First-principles data

Crystal	Space group	System	Theory	Remark	Result
TiAl₃	I4/mmm	Re-for-Al substitution, most favorable crystallographically distinct site, rich conditions limited only by the pure elements or spontaneous vacancies, no other intermetallics or compounds included	optB86b-vdW on r²SCAN geometries	not checked against measurements	solution energy of Re under Ti-rich conditions, relative to bulk Re 0.43 eV; solution energy of Re under Al-rich conditions, relative to bulk Re 0.97 eV
interstitially incorporated Y in amorphous Ru₅₀Zr₅₀	-	inserted into the largest voids, then relaxed, average over sites	PBEsol on r²SCAN geometries	not checked against measurements; a learned potential made the glass	heat of solution relative to bulk Y 0.63 eV; E_sol at the saddle point of the easiest hop, referenced to bulk Y 2.24 eV
TaN	P-62m	Cu on Ta's site, the lowest of the inequivalent sites, rich limits set by the pure elements or spontaneous vacancies, ignoring other compounds	PBEsol on r²SCAN geometries	not checked against measurements; may not be converged with the cell's size	solution energy of Cu under Ta-rich conditions, relative to bulk Cu 3.40 eV; solution energy of Cu under N-rich conditions, relative to bulk Cu 0.71 eV
PtAl₂	Fm3̄m	Co-for-Al substitution	RPBE on r²SCAN geometries	not checked against measurements	solution energy of Co relative to bulk Co and bulk Al 1.66 eV
amorphous phase of ZrSiO₄	-	one Ar atom, lowest-energy solute site in one amorphous cell, centred 1.95 Å from the nearest atom of the solute-free host, minimum solute–host separation r(Ar–O) = 2.77 Å	rev-vdW-DF2 on r²SCAN+rVV10 geometries	not checked against measurements; a learned potential made the glass; bonds of the glass change	incorporation energy relative to the isolated gas species (negative if bound) 0.41 eV
IrAl	Pm3̄m	Au-for-Ir substitution	r²SCAN	not checked against measurements; the ideal crystal is unstable in this method	solution energy of Au relative to bulk Au and bulk Ir 2.36 eV
Au	Fm3̄m	substitutional Cd atom	optB86b-vdW on r²SCAN geometries	not checked against measurements	dissolution energy of Cd, referenced to bulk Cd -0.55 eV
AuAl2	Fm-3m	Nb on Al's site, rich limits set by the pure elements or spontaneous vacancies, ignoring other compounds	optB86b-vdW on r²SCAN geometries	not checked against measurements	solution energy of Nb under Au-rich conditions, relative to bulk Nb 1.17 eV; solution energy of Nb under Al-rich conditions, relative to bulk Nb 1.83 eV
VN	P-6m2	Os on N's site, rich limits set by the pure elements or spontaneous vacancies, ignoring other compounds	PBEsol on r²SCAN geometries	not checked against measurements	solution energy of Os under V-rich conditions, relative to bulk Os 8.61 eV; solution energy of Os under N-rich conditions, relative to bulk Os 11.36 eV
amorphous phase of TiSi₂O₆	-	one Ne atom, lowest-energy solute site in one amorphous cell, centred 3.02 Å from the nearest atom of the solute-free host, minimum solute–host separation r(Ne–O) = 3.02 Å	r²SCAN on r²SCAN+rVV10 geometries	not checked against measurements; a learned potential made the glass	incorporation energy relative to the isolated gas species (negative if bound) -0.07 eV
OsAl	Pm3̄m	Hf-for-Os substitution	optB86b-vdW on r²SCAN geometries	not checked against measurements	solution energy of Hf relative to bulk Hf and bulk Os 0.05 eV
extra Sn atom in porous organosilicate glass (SiCOH) with two methyl groups to three Si	-	charge state q = +2, electron chemical potential at midgap, average over the cells' most stable sites	r²SCAN	not checked against measurements; the glass is a bond-switching model	heat of solution relative to bulk Sn 4.03 eV; solution energy relative to an isolated Sn atom 0.90 eV
W2C	P-31m	Sn on W's site	RPBE on r²SCAN geometries	not checked against measurements	solution energy of Sn relative to bulk Sn and bulk W 3.39 eV
TiSi	Pnma	In-for-Ti substitution	r²SCAN	not checked against measurements	solution energy of In relative to bulk In and bulk Ti 4.28 eV
amorphous La2O3	-	one He atom, at one cell's lowest site, centred 2.68 Å from the nearest atom of the undisturbed glass, closest contact He to O 2.75 Å	PBE0-D3(BJ) on r²SCAN+rVV10 geometries	not checked against measurements; a learned potential made the glass	incorporation energy relative to the isolated gas species (negative if bound) 0.11 eV
amorphous HfAl2O5	-	one Kr atom, at one cell's lowest site, centred 2.19 Å from the nearest atom of the undisturbed glass, closest contact Kr to O 2.75 Å	PBE0-D3(BJ) on r²SCAN+rVV10 geometries	not checked against measurements; a learned potential made the glass	incorporation energy relative to the isolated gas species (negative if bound) 1.59 eV
HfN	Fm3̄m	Cd-for-N substitution	RPBE on r²SCAN geometries	not checked against measurements	dissolution energy of Cd with bulk Cd and N₂ as reference states 9.59 eV
TiN	Fm-3m	Sc on Ti's site, rich limits set by the pure elements or spontaneous vacancies, ignoring other compounds	r²SCAN	not checked against measurements	solution energy of Sc under Ti-rich conditions, relative to bulk Sc -1.26 eV; solution energy of Sc under N-rich conditions, relative to bulk Sc -3.48 eV
interstitially incorporated Rh in amorphous Si₂N₂O	-	charge state q = +3, electron chemical potential at midgap, average over the cells' most stable sites	r²SCAN+rVV10 on r²SCAN geometries	not checked against measurements; a learned potential made the glass; the guest binds to a flaw of the glass in some cells	heat of solution relative to bulk Rh 7.77 eV; solution energy relative to an isolated Rh atom 1.99 eV
interstitially incorporated Ag in amorphous HfO₂	-	charge state q = +1, electron chemical potential at midgap, average over the cells' most stable sites	r²SCAN+rVV10 on r²SCAN geometries	not checked against measurements; a learned potential made the glass; the glass settled further in some cells	heat of solution relative to bulk Ag 1.08 eV; solution energy relative to an isolated Ag atom -2.09 eV
Nb₂N	P3̄1m	Sn-for-N substitution, most stable of the symmetry-inequivalent sites	optB86b-vdW on r²SCAN geometries	not checked against measurements	dissolution energy of Sn with bulk Sn and N₂ as reference states 9.15 eV
Ni₂Al₃	P3̄m1	N at a vacancy trap on the Ni sublattice, relative to the defect-free crystal, N adjacent to 4 Al, NH₃ as N source and H₂ as by-product, pure Ni as reservoir for the removed Ni	r²SCAN	not checked against measurements	solution energy without ZPE correction 2.55 eV; dissolution energy including zero-point vibrational energy 2.12 eV
ScAl	Pm3̄m	Mg-for-Al substitution	r²SCAN	not checked against measurements	solution energy of Mg relative to bulk Mg and bulk Al 0.55 eV
interstitially incorporated Ni in amorphous AlN	-	charge state q = -1, electron chemical potential at midgap, average over the cells' most stable sites	PBEsol on r²SCAN geometries	not checked against measurements; a learned potential made the glass; charge or spin leaves the guest in some cells	heat of solution relative to bulk Ni 1.89 eV; solution energy relative to an isolated Ni atom -3.57 eV
interstitially incorporated Rh in amorphous Zn₂SiO₄	-	charge state q = +2, electron chemical potential at midgap, average over the cells' most stable sites	r²SCAN	not checked against measurements; a learned potential made the glass	heat of solution relative to bulk Rh 2.05 eV; solution energy relative to an isolated Rh atom -3.36 eV
amorphous phase of Y₂Si₂O₇	-	one Ne atom, lowest-energy solute site in one amorphous cell, centred 2.57 Å from the nearest atom of the solute-free host, minimum solute–host separation r(Ne–O) = 2.63 Å	r²SCAN+rVV10	not checked against measurements; a learned potential made the glass	incorporation energy relative to the isolated gas species (negative if bound) -0.07 eV; zero-point energy (ZPE) contribution to the energy of solution 0.02 eV
MoN	Pnma	Br interstitial defect, minimum-energy configuration, Br_N plus kicked-out N, Br coordination 6 Mo + 8 N, off-lattice host N, Br₂(g) as the Br reservoir	r²SCAN	not checked against measurements; the defect's cell may have distorted, which slightly raises its energy; the small cell strains the interstitial, raising its energy	solution energy without ZPE correction 7.94 eV; dissolution energy including zero-point vibrational energy 7.98 eV
an extra Ga atom in amorphous Hf41Si11N48	-	relaxed from the largest voids, mean over sites	r²SCAN	not checked against measurements; a learned potential made the glass	heat of solution relative to bulk Ga 0.97 eV
an extra Ni atom in phosphosilicate glass with one P to eight Si	-	charge +1, Fermi level at mid-gap, mean over cells' lowest sites	r²SCAN+rVV10 on r²SCAN geometries	not checked against measurements; the glass is a bond-switching model	heat of solution relative to bulk Ni 1.89 eV; solution energy relative to an isolated Ni atom -2.96 eV
interstitially incorporated Bi in amorphous W₆₄B₂₀N₁₆	-	inserted into the largest voids, then relaxed, average over sites	PBEsol on r²SCAN geometries	not checked against measurements; a learned potential made the glass	heat of solution relative to bulk Bi 2.77 eV
ZrSi₂	Cmcm	Cr-for-Si substitution, most stable of the symmetry-inequivalent sites	RPBE on r²SCAN geometries	not checked against measurements	solution energy of Cr relative to bulk Cr and bulk Si 1.35 eV
interstitial Nb impurity in hydrogenated silicon carbonitride dielectric (amorphous SiCN:H, [H] = 39 at.%)	-	charge state q = +3, electron chemical potential at midgap, average over the cells' most stable sites	HSE06 on r²SCAN geometries	not checked against measurements; the glass is a bond-switching model; the glass settled further in some cells	solution energy relative to an isolated Nb atom -0.14 eV